Formula	Case	Method	Remark	Result
Si(OEt)4 adsorbed on hydroxylated monoclinic HfO2(-111), with 2.3 terminal OH and 2.3 bridging OH per nm²	adsorbed without dissociation, 0.76/nm²	r2SCAN+rVV10	-	min. d(O–Hf), adsorbate O to surface Hf 2.16 Å; min. d(Si–O), adsorbate Si to surface O 1.83 Å; shortest H-bond distance r(H···O), surface-donated 1.49 Å; largest adsorption-induced change in Si-O bond length 0.202 Å; largest adsorption-induced change in C-O bond length -0.019 Å
O2 on Hf/N-terminated HfN(100)	-	rev-vdW-DF2	the program warned about an electronic state	minimum bond length from adsorbed-species oxygen to surface hafnium 2.04 Å; d(O–O) in the adsorbate 1.46 Å